Relaxed structures from a DFT study of P on As's site at the As core of the Lomer edge dislocation in GaAs (F-43m)

They can include metastable forms and reference structures, such as a clean host or a free molecule. Learned potentials proposed many of the starting structures, and made any amorphous part.

The defect in the dipole's cell (As279Ga280P, charge +2), relaxed in r2SCAN:
560
Lattice="19.9079 -20.1493 -2.0116 19.9108 20.1493 1.9971 0 0 16.0337" pbc="T T T"
Ga 19.929 -18.004 -0.01
As 22.03 -16.569 -0.012
As 18.054 -16.503 -0.011
Ga 20.447 -12.252 -0.012
Ga 24.438 -12.291 -0.013
Ga 16.554 -12.142 -0.011
Ga 12.634 -11.975 -0.007
As 26.515 -10.89 -0.012
As 18.538 -10.754 -0.011
As 22.46 -10.817 -0.012
As 10.618 -10.667 -0.005
As 14.642 -10.675 -0.011
Ga 8.62 -6.672 0
Ga 12.604 -6.672 -0.01
Ga 16.513 -6.563 -0.011
Ga 20.383 -6.481 -0.01
Ga 24.389 -6.473 -0.011
Ga 28.474 -6.383 -0.011
Ga 32.581 -6.383 -0.012
As 10.615 -5.365 -0.004
As 6.714 -5.225 -0.001
As 14.514 -5.224 -0.007
As 18.37 -5.037 -0.009
As 22.329 -5.029 -0.009
As 26.364 -4.977 -0.011
As 34.688 -4.976 -0.012
As 30.527 -4.857 -0.012
Ga 9.39 -1.245 -0.005
Ga 11.825 -1.248 -0.002
Ga 5.54 -0.826 -0.002
Ga 15.681 -0.826 -0.005
Ga 1.528 -0.743 -0.001
Ga 19.702 -0.745 -0.007
Ga 23.742 -0.7 -0.008
Ga 37.31 -0.688 -0.008
Ga 27.835 -0.618 -0.009
Ga 33.23 -0.613 -0.011
As 19.544 -19.402 1.995
Ga 18.292 -15.093 1.993
Ga 22.258 -15.146 1.991
As 20.33 -13.674 1.992
As 24.348 -13.745 1.991
As 16.465 -13.529 1.984
Ga 18.543 -9.363 1.993
Ga 22.466 -9.372 1.992
Ga 26.507 -9.4 1.993
Ga 10.617 -9.327 1.999
Ga 14.638 -9.329 1.992
As 8.606 -8.013 2.004
As 12.63 -8.013 1.995
As 16.589 -7.931 1.994
As 20.481 -7.903 1.994
As 24.472 -7.933 1.993
As 28.515 -7.88 1.993
Ga 10.605 -4.035 2
Ga 6.829 -3.865 2.005
Ga 14.39 -3.864 1.995
Ga 18.171 -3.628 1.995
Ga 22.143 -3.599 1.995
Ga 26.232 -3.522 1.994
Ga 34.823 -3.52 1.992
Ga 30.53 -3.364 1.993
As 8.781 -2.52 1.996
As 12.438 -2.522 2.005
As 5.105 -2.217 2.001
As 16.119 -2.215 1.999
As 20.058 -2.148 1.997
As 24.068 -2.118 1.996
As 36.982 -2.114 1.99
As 28.232 -2.023 1.994
As 32.825 -2.019 1.991
Ga 8.18 1.902 1.998
Ga 13.037 1.9 2.003
Ga 4.044 2.095 2.001
Ga 17.177 2.091 2.001
Ga 21.199 2.143 1.998
Ga 25.143 2.206 1.997
Ga 35.874 2.258 1.987
Ga 28.809 2.688 1.992
Ga 32.3 2.723 1.992
As 10.613 3.097 2.001
As 6.235 3.458 1.998
As 14.989 3.452 2.005
As 19.101 3.576 2.002
As 23.078 3.636 2
As 26.782 3.937 1.995
P 34.269 3.928 1.99
As 30.539 4.29 1.992
Ga 8.603 7.712 2
Ga 12.631 7.712 2.001
Ga 16.702 7.856 2.003
Ga 20.694 7.893 2.002
Ga 24.59 8.01 1.998
Ga 28.509 8.177 1.994
As 10.617 9.236 2
As 14.627 9.258 2.001
As 18.681 9.328 2.002
As 22.603 9.394 2
As 26.502 9.477 1.998
Ga 24.626 13.586 1.999
Ga 16.755 13.677 2
Ga 20.757 13.67 1.999
As 18.812 15.123 1.998
As 22.77 15.111 1.997
Ga 34.372 5.268 3.934
Ga 19.946 -18.003 3.999
As 22.041 -16.568 3.996
As 18.07 -16.509 3.996
Ga 20.447 -12.253 3.996
Ga 24.437 -12.291 3.995
Ga 16.544 -12.15 3.99
Ga 12.643 -11.985 3.994
As 26.515 -10.891 3.996
As 18.532 -10.761 3.993
As 22.459 -10.817 3.996
As 10.624 -10.675 3.999
As 14.642 -10.674 3.996
Ga 8.62 -6.672 4.008
Ga 12.604 -6.673 3.999
Ga 16.513 -6.563 3.997
Ga 20.383 -6.481 3.998
Ga 24.389 -6.473 3.997
Ga 28.474 -6.383 3.997
Ga 32.581 -6.383 3.997
As 10.616 -5.365 4.004
As 6.714 -5.225 4.008
As 14.514 -5.224 4.001
As 18.37 -5.038 4
As 22.329 -5.029 3.999
As 26.364 -4.977 3.998
As 34.688 -4.976 3.996
As 30.527 -4.857 3.997
Ga 9.39 -1.245 4.003
Ga 11.825 -1.248 4.006
Ga 5.54 -0.826 4.006
Ga 15.681 -0.826 4.003
Ga 1.528 -0.742 4.006
Ga 19.702 -0.745 4.002
Ga 23.742 -0.7 4
Ga 37.309 -0.688 3.987
Ga 27.835 -0.618 3.997
Ga 33.231 -0.613 3.992
As 7.739 0.519 4.001
As 13.485 0.515 4.01
As 3.666 0.692 4.005
As 17.562 0.689 4.005
As 21.597 0.744 4.003
As 25.635 0.819 4.001
As 35.418 0.837 3.983
As 29.299 1.351 3.993
As 31.788 1.364 3.988
Ga 10.615 4.628 4.005
Ga 6.405 4.903 4.002
Ga 14.823 4.899 4.008
Ga 18.879 5 4.006
Ga 22.851 5.051 4.004
Ga 26.682 5.308 3.999
Ga 30.528 5.586 3.997
As 8.582 6.205 4.004
As 12.649 6.205 4.005
As 16.791 6.399 4.008
As 20.812 6.47 4.006
As 24.667 6.634 4.002
As 28.518 6.845 3.999
As 32.549 6.828 3.985
Ga 10.618 10.742 4.004
Ga 14.637 10.75 4.005
Ga 18.676 10.775 4.006
Ga 22.597 10.787 4.004
Ga 26.504 10.822 4.002
As 16.671 12.216 4.004
As 20.659 12.247 4.004
As 24.552 12.218 4.003
As 12.629 12.269 4.004
Ga 22.965 16.522 4.002
Ga 18.999 16.554 4.002
As 21.081 18.002 4
As 19.546 -19.402 6.003
Ga 18.294 -15.096 6.001
Ga 22.261 -15.145 6.001
As 20.331 -13.675 6
As 24.35 -13.745 5.999
As 16.479 -13.516 6.002
Ga 18.541 -9.367 5.998
Ga 22.465 -9.372 6
Ga 26.506 -9.4 6.001
Ga 10.619 -9.332 6.003
Ga 14.638 -9.33 6.001
As 8.608 -8.017 6.01
As 12.63 -8.015 6.003
As 16.589 -7.932 6.002
As 20.479 -7.905 6.001
As 24.472 -7.933 6.001
As 28.515 -7.88 6.001
Ga 10.605 -4.036 6.008
Ga 6.829 -3.865 6.014
Ga 14.39 -3.864 6.004
Ga 18.171 -3.628 6.004
Ga 22.142 -3.6 6.004
Ga 26.231 -3.522 6.002
Ga 34.823 -3.518 5.999
Ga 30.529 -3.363 6
As 8.782 -2.521 6.005
As 12.438 -2.522 6.014
As 5.106 -2.217 6.01
As 16.119 -2.216 6.008
As 20.058 -2.148 6.006
As 24.068 -2.118 6.004
As 36.98 -2.109 5.993
As 28.231 -2.022 6.002
As 32.824 -2.018 5.997
Ga 8.183 1.902 6.007
Ga 13.037 1.9 6.012
Ga 4.051 2.094 6.009
Ga 17.176 2.091 6.009
Ga 21.196 2.143 6.007
Ga 25.137 2.205 6.005
Ga 35.918 2.208 5.997
Ga 28.8 2.685 5.999
Ga 32.265 2.688 6.002
As 10.614 3.097 6.009
As 6.24 3.458 6.006
As 14.989 3.452 6.013
As 19.099 3.576 6.011
As 23.074 3.637 6.008
As 26.775 3.936 6.002
As 34.284 3.942 5.979
As 30.53 4.285 6
Ga 8.602 7.712 6.008
Ga 12.631 7.712 6.009
Ga 16.702 7.856 6.011
Ga 20.694 7.893 6.01
Ga 24.591 8.01 6.007
Ga 28.511 8.177 6.003
As 10.617 9.236 6.009
As 14.627 9.258 6.009
As 18.682 9.328 6.01
As 22.604 9.394 6.008
As 26.503 9.477 6.006
Ga 24.626 13.585 6.008
Ga 16.755 13.677 6.008
Ga 20.757 13.67 6.008
As 18.812 15.122 6.006
As 22.77 15.111 6.006
Ga 19.947 -18.004 8.007
As 22.042 -16.568 8.004
As 18.071 -16.509 8.006
Ga 20.448 -12.253 8.005
Ga 24.438 -12.29 8.004
Ga 16.552 -12.141 8.007
Ga 12.637 -11.975 8.01
As 26.515 -10.89 8.005
As 18.538 -10.755 8.006
As 22.46 -10.817 8.004
As 10.619 -10.669 8.012
As 14.643 -10.673 8.006
Ga 8.623 -6.676 8.016
Ga 12.604 -6.674 8.007
Ga 16.513 -6.565 8.006
Ga 20.381 -6.484 8.006
Ga 24.389 -6.473 8.006
Ga 28.474 -6.383 8.005
Ga 32.581 -6.382 8.005
As 10.616 -5.366 8.012
As 6.716 -5.228 8.016
As 14.514 -5.226 8.009
As 18.369 -5.039 8.008
As 22.327 -5.031 8.007
As 26.364 -4.977 8.006
As 34.688 -4.975 8.003
As 30.527 -4.857 8.005
Ga 9.39 -1.245 8.011
Ga 11.825 -1.248 8.015
Ga 5.542 -0.826 8.014
Ga 15.681 -0.827 8.011
Ga 1.53 -0.743 8.015
Ga 19.7 -0.745 8.01
Ga 23.738 -0.7 8.008
Ga 37.315 -0.697 8.001
Ga 27.828 -0.621 8.007
Ga 33.229 -0.619 8.003
As 7.74 0.519 8.009
As 13.484 0.515 8.018
As 3.668 0.692 8.013
As 17.561 0.689 8.014
As 21.595 0.744 8.011
As 25.631 0.819 8.009
As 35.424 0.823 8.001
As 29.286 1.349 8.005
As 31.773 1.351 8.005
Ga 10.616 4.628 8.013
Ga 6.406 4.903 8.011
Ga 14.823 4.899 8.016
Ga 18.879 5 8.014
Ga 22.85 5.051 8.012
Ga 26.682 5.308 8.007
Ga 34.376 5.309 7.993
Ga 30.529 5.582 8.005
As 8.583 6.206 8.012
As 12.649 6.205 8.014
As 16.79 6.4 8.016
As 20.812 6.47 8.015
As 24.667 6.634 8.011
As 28.519 6.843 8.007
As 32.539 6.842 8.002
Ga 10.618 10.742 8.013
Ga 14.638 10.75 8.013
Ga 18.676 10.775 8.014
Ga 22.597 10.787 8.013
Ga 26.504 10.821 8.011
As 16.671 12.216 8.013
As 20.659 12.246 8.012
As 24.553 12.217 8.011
As 12.629 12.269 8.013
Ga 22.965 16.522 8.01
Ga 18.997 16.557 8.008
As 21.081 18.003 8.007
As 19.546 -19.402 10.011
Ga 18.294 -15.096 10.011
Ga 22.261 -15.145 10.009
As 20.331 -13.674 10.009
As 24.35 -13.745 10.008
As 16.479 -13.516 10.012
Ga 18.541 -9.367 10.013
Ga 22.466 -9.372 10.009
Ga 26.506 -9.399 10.01
Ga 10.619 -9.332 10.019
Ga 14.638 -9.33 10.011
As 8.608 -8.016 10.022
As 12.63 -8.015 10.013
As 16.589 -7.932 10.012
As 20.48 -7.905 10.012
As 24.472 -7.932 10.01
As 28.515 -7.88 10.01
Ga 10.605 -4.036 10.016
Ga 6.829 -3.866 10.021
Ga 14.39 -3.864 10.011
Ga 18.171 -3.628 10.012
Ga 22.142 -3.6 10.011
Ga 26.231 -3.522 10.01
Ga 34.824 -3.521 10.008
Ga 30.529 -3.364 10.009
As 8.782 -2.521 10.013
As 12.438 -2.522 10.022
As 5.106 -2.217 10.018
As 16.119 -2.216 10.016
As 20.058 -2.149 10.014
As 24.067 -2.118 10.012
As 36.983 -2.115 10.006
As 28.229 -2.023 10.011
As 32.825 -2.021 10.008
Ga 8.183 1.902 10.015
Ga 13.037 1.9 10.02
Ga 4.052 2.094 10.017
Ga 17.175 2.091 10.017
Ga 21.195 2.143 10.015
Ga 25.135 2.205 10.014
Ga 35.921 2.209 10.005
Ga 28.796 2.685 10.01
Ga 32.263 2.687 10.009
As 10.614 3.097 10.018
As 6.24 3.458 10.014
As 14.988 3.452 10.022
As 19.099 3.576 10.019
As 23.073 3.637 10.017
As 26.773 3.937 10.012
As 34.284 3.941 10.006
As 30.528 4.284 10.009
Ga 8.603 7.712 10.017
Ga 12.631 7.712 10.018
Ga 16.702 7.856 10.02
Ga 20.694 7.894 10.019
Ga 24.59 8.01 10.015
Ga 28.51 8.176 10.011
As 10.617 9.237 10.017
As 14.627 9.258 10.018
As 18.681 9.329 10.019
As 22.604 9.394 10.017
As 26.503 9.476 10.015
Ga 24.626 13.585 10.016
Ga 16.756 13.678 10.016
Ga 20.757 13.672 10.015
As 18.812 15.125 10.013
As 22.771 15.111 10.014
Ga 19.946 -18.003 12.015
As 22.041 -16.568 12.012
As 18.07 -16.509 12.015
Ga 20.447 -12.253 12.013
Ga 24.437 -12.291 12.013
Ga 16.544 -12.15 12.023
Ga 12.643 -11.985 12.025
As 26.515 -10.89 12.014
As 18.532 -10.761 12.018
As 22.459 -10.817 12.013
As 10.624 -10.675 12.024
As 14.643 -10.674 12.017
Ga 8.62 -6.672 12.024
Ga 12.604 -6.673 12.016
Ga 16.513 -6.563 12.015
Ga 20.383 -6.481 12.015
Ga 24.389 -6.473 12.014
Ga 28.474 -6.383 12.014
Ga 32.581 -6.382 12.014
As 10.615 -5.365 12.021
As 6.714 -5.225 12.024
As 14.514 -5.224 12.018
As 18.37 -5.038 12.017
As 22.329 -5.029 12.016
As 26.364 -4.976 12.015
As 34.688 -4.975 12.014
As 30.527 -4.857 12.014
Ga 9.39 -1.245 12.02
Ga 11.825 -1.248 12.023
Ga 5.542 -0.826 12.022
Ga 15.68 -0.826 12.02
Ga 1.53 -0.743 12.023
Ga 19.7 -0.745 12.018
Ga 23.738 -0.701 12.017
Ga 37.315 -0.696 12.011
Ga 27.828 -0.621 12.015
Ga 33.229 -0.619 12.012
As 7.74 0.519 12.018
As 13.484 0.515 12.026
As 3.668 0.692 12.021
As 17.561 0.689 12.022
As 21.594 0.744 12.019
As 25.63 0.819 12.018
As 35.424 0.824 12.009
As 29.286 1.349 12.014
As 31.773 1.351 12.013
Ga 10.616 4.628 12.022
Ga 6.406 4.903 12.02
Ga 14.823 4.899 12.024
Ga 18.879 5 12.023
Ga 22.85 5.051 12.021
Ga 26.682 5.308 12.017
Ga 34.377 5.308 12.02
Ga 30.529 5.582 12.014
As 8.583 6.206 12.021
As 12.649 6.205 12.022
As 16.79 6.399 12.025
As 20.812 6.47 12.023
As 24.667 6.634 12.02
As 28.519 6.843 12.015
As 32.539 6.842 12.012
Ga 10.618 10.742 12.021
Ga 14.638 10.75 12.022
Ga 18.676 10.776 12.023
Ga 22.596 10.788 12.021
Ga 26.504 10.821 12.019
As 16.671 12.217 12.021
As 20.658 12.248 12.02
As 24.553 12.218 12.02
As 12.629 12.27 12.021
Ga 22.966 16.522 12.018
Ga 19 16.553 12.019
As 21.082 18.002 12.016
As 19.544 -19.402 14.019
Ga 18.293 -15.093 14.019
Ga 22.258 -15.146 14.018
As 20.33 -13.674 14.017
As 24.348 -13.745 14.016
As 16.464 -13.529 14.03
Ga 18.543 -9.363 14.018
Ga 22.466 -9.372 14.017
Ga 26.507 -9.399 14.018
Ga 10.617 -9.327 14.023
Ga 14.638 -9.329 14.02
As 8.606 -8.013 14.028
As 12.63 -8.013 14.021
As 16.589 -7.931 14.02
As 20.481 -7.903 14.019
As 24.472 -7.933 14.018
As 28.515 -7.88 14.018
Ga 10.605 -4.035 14.024
Ga 6.829 -3.865 14.03
Ga 14.39 -3.864 14.02
Ga 18.171 -3.628 14.02
Ga 22.143 -3.599 14.02
Ga 26.231 -3.522 14.02
Ga 34.823 -3.519 14.018
Ga 30.529 -3.363 14.018
As 8.781 -2.52 14.022
As 12.438 -2.522 14.03
As 5.105 -2.216 14.027
As 16.119 -2.215 14.024
As 20.058 -2.148 14.022
As 24.068 -2.118 14.021
As 36.98 -2.108 14.02
As 28.231 -2.022 14.02
As 32.824 -2.018 14.019
Ga 8.183 1.902 14.023
Ga 13.037 1.9 14.029
Ga 4.051 2.094 14.026
Ga 17.176 2.091 14.026
Ga 21.196 2.142 14.023
Ga 25.137 2.205 14.022
Ga 35.919 2.208 14.013
Ga 28.8 2.685 14.021
Ga 32.266 2.688 14.015
As 10.614 3.097 14.026
As 6.24 3.458 14.023
As 14.988 3.452 14.03
As 19.099 3.576 14.028
As 23.074 3.636 14.025
As 26.776 3.936 14.021
As 34.285 3.942 14.034
As 30.53 4.285 14.018
Ga 8.602 7.712 14.025
Ga 12.631 7.712 14.026
Ga 16.702 7.856 14.028
Ga 20.694 7.894 14.027
Ga 24.591 8.01 14.024
Ga 28.511 8.176 14.02
As 10.617 9.236 14.026
As 14.627 9.258 14.026
As 18.682 9.329 14.027
As 22.604 9.395 14.025
As 26.503 9.477 14.023
Ga 24.625 13.586 14.025
Ga 16.756 13.678 14.026
Ga 20.757 13.672 14.025
As 18.811 15.125 14.025
As 22.77 15.111 14.023
As 7.739 0.519 16.026
As 13.485 0.515 16.035
As 3.666 0.692 16.029
As 17.562 0.689 16.031
As 21.597 0.744 16.028
As 25.635 0.819 16.026
As 35.419 0.836 16.026
As 29.3 1.351 16.025
As 31.788 1.365 16.03
Ga 10.615 4.628 16.03
Ga 6.405 4.903 16.028
Ga 14.823 4.899 16.033
Ga 18.879 5 16.031
Ga 22.851 5.051 16.029
Ga 26.682 5.308 16.025
Ga 30.529 5.586 16.021
As 8.582 6.205 16.029
As 12.649 6.205 16.031
As 16.791 6.399 16.033
As 20.812 6.47 16.031
As 24.667 6.634 16.028
As 28.517 6.844 16.024
As 32.549 6.829 16.029
Ga 10.618 10.742 16.03
Ga 14.637 10.75 16.03
Ga 18.676 10.776 16.031
Ga 22.597 10.787 16.03
Ga 26.503 10.822 16.027
As 16.671 12.216 16.03
As 20.659 12.247 16.029
As 24.552 12.218 16.028
As 12.629 12.269 16.03
Ga 22.965 16.522 16.027
Ga 18.997 16.557 16.03
As 21.081 18.003 16.025
Ga 34.371 5.268 16.079
